1. LaRhGa5 (space group P4/mmm), neutral B interstitial (B_i), 28-atom cell, from the pure elements: hybrid DFT (HSE06) (remark: doubtful: it includes the strain energy of another functional's geometry) defect formation energy 0.94 eV
2. Ti2TaRuAl4 (space group Pmm2), neutral Al vacancy (site 1 of 4), 32-atom cell, from the pure elements: r2SCAN+SOC (remark: doubtful: it includes the strain energy of another functional's geometry) defect formation energy 2.69 eV
3. Fe5Pt6Ni (space group Cmmm), neutral Fe vacancy (site 2 of 3), 36-atom cell, from the pure elements: r2SCAN+rVV10 (remark: doubtful: it includes the strain energy of another functional's geometry) defect formation energy 1.59 eV
4. LaY2Cu2Al7 (space group C2/m), neutral La antisite on the Al site (La_Al) (6-fold site), 36-atom cell, from the pure elements: SG4 (remark: doubtful: it includes the strain energy of another functional's geometry) defect formation energy 2.77 eV
5. In2PbF4, neutral Pb vacancy (V_Pb) in a sheet, 28-atom cell, from the pure elements: r2SCAN+rVV10 (remark: doubtful) defect formation energy 2.99 eV
6. Ta5Si3N (space group P63/mcm), neutral Si vacancy, 36-atom cell, from the pure elements: GAM (remark: doubtful: it includes the strain energy of another functional's geometry) defect formation energy 4.77 eV
7. W2S3Se (space group Pc), neutral W self-interstitial (W_i), 48-atom cell, from the pure elements: HSE06+D3(BJ) (remark: doubtful: it includes the strain energy of another functional's geometry) defect formation energy 5.13 eV
8. Mo4SSe5Te2 (space group P1), neutral S-on-Mo antisite (site 1 of 4), 24-atom cell, from the pure elements: r2SCAN+SOC (remark: doubtful: it includes the strain energy of another functional's geometry) defect formation energy 5.03 eV
9. TaTi2Sn2Se10 (space group P3m1), neutral Ti vacancy (V_Ti) (site 1 of 2), 45-atom cell, from the pure elements: r2SCAN+D3(BJ) defect formation energy 5.27 eV
10. Li3HTeO4 (space group P21/m), neutral O vacancy (V_O) (next to 1 H), 36-atom cell, from the pure elements: rVV10 defect formation energy 4.18 eV
11. Ba3Ge4 (space group Cmmm), neutral Ba vacancy (V_Ba) (site 2 of 5), 28-atom cell, Ba-rich: DFT (PBEsol) defect formation energy 2.88 eV
12. PtPd14Bi (space group Amm2), neutral Pt antisite on the Pd site (Pt_Pd) (site 7 of 7), 32-atom cell, from the pure elements: SevenNet-l3i5 (machine-learned potential) defect formation energy 0.01 eV
13. YFe2GeP (space group I4mm), neutral Ge antisite on the P site (Ge_P), 25-atom cell, from the pure elements: DFT (r2SCAN) defect formation energy 1.69 eV
14. Mg5Sc6Al (space group Cmmm), neutral Sc vacancy (next to 1 Al, 7 Mg and 6 Sc), 36-atom cell, from the pure elements: hybrid DFT (HSE06) (remark: doubtful: it includes the strain energy of another functional's geometry) defect formation energy 1.55 eV
15. Ca2TiPt3Si4 (space group P-4m2), neutral Si vacancy (V_Si) (site 2 of 3), 40-atom cell, from the pure elements: SevenNet-0 (machine-learned potential) defect formation energy 0.94 eV
16. BaYMn4P4 (space group P4/mmm), neutral Mn vacancy (V_Mn), 40-atom cell, from the pure elements: hybrid DFT (HSE06) (remark: doubtful: it includes the strain energy of another functional's geometry) defect formation energy 0.02 eV
17. RhCo2Ni3Al6 (space group P4/mmm), neutral Ni vacancy (V_Ni) (site 1 of 2), 48-atom cell, from the pure elements: PET-OMat-S (machine-learned potential) defect formation energy 1.20 eV
18. CrRu5 (space group Cm), neutral Ru vacancy (V_Ru) (site 2 of 5), 36-atom cell, Cr-rich: r2SCAN+rVV10 defect formation energy 2.93 eV
19. Cd3Zn3Se5Te (space group Cm), neutral Te-on-Se antisite (site 2 of 5), 36-atom cell, from the pure elements: DFT (PBEsol) defect formation energy 0.64 eV
20. Ga8P3As4Sb (space group Pm), neutral P antisite on the As site (P_As) (site 3 of 4), 32-atom cell, from the pure elements: r2SCAN+SOC defect formation energy -0.09 eV
21. Y3IrPd2Al3 (space group P31m), neutral Y-on-Al antisite, 27-atom cell, from the pure elements: SCAN+rVV10 (remark: doubtful: it includes the strain energy of another functional's geometry) defect formation energy 1.08 eV
22. Y3Ru3Zn8 (space group C2/m), neutral Ru self-interstitial (Ru_i), 28-atom cell, from the pure elements: r2SCAN+D3(BJ) defect formation energy 1.07 eV
23. HfZrGe2O8 (space group Pm), neutral O vacancy (V_O) (site 1 of 8), 24-atom cell, from the pure elements: MACE-MPA-0 (machine-learned potential) defect formation energy 4.08 eV
24. B6N3P2As (space group P3m1), neutral N vacancy (site 2 of 3), 48-atom cell, from the pure elements: DFT (r2SCAN) (remark: doubtful: the cell, or its vacuum, may be too small for this result) defect formation energy 2.90 eV
25. HfGe2Si3N8 (space group R-3m), neutral Si antisite on the Ge site (Si_Ge), 28-atom cell, from the pure elements: DFT (PBEsol) defect formation energy -1.74 eV
26. BaYAgS2Se (space group Cmcm), neutral Ba vacancy (V_Ba), 36-atom cell, from the pure elements: DFT (r2SCAN) defect formation energy 6.61 eV
27. La5Y3Sb8 (space group R-3m), neutral La vacancy (V_La) (site 3 of 3), 32-atom cell, from the pure elements: hybrid DFT (HSE06) (remark: doubtful: it includes the strain energy of another functional's geometry) defect formation energy 6.44 eV
28. Mg2YSnN (space group P4/mmm), neutral Mg-on-Sn antisite, 30-atom cell, from the pure elements: DFT (r2SCAN) defect formation energy 2.38 eV
29. CdHgGeSe4 (space group I-4), neutral Hg vacancy (V_Hg), 35-atom cell, from the pure elements: PET-OMat-S (machine-learned potential) defect formation energy 1.98 eV
30. WCr4 (space group I4/m), neutral W-on-Cr antisite, 25-atom cell, W-rich: SCAN (remark: doubtful: it includes the strain energy of another functional's geometry) defect formation energy 0.18 eV
31. Sc3Ni7B2 (space group C2/m), neutral Sc vacancy (16-fold site), 36-atom cell, from the pure elements: DFT (PBEsol) defect formation energy 2.06 eV
32. ZnTiNb2O8 (space group P2), neutral Ti self-interstitial (Ti_i), 24-atom cell, from the pure elements: DFT (r2SCAN) defect formation energy -0.58 eV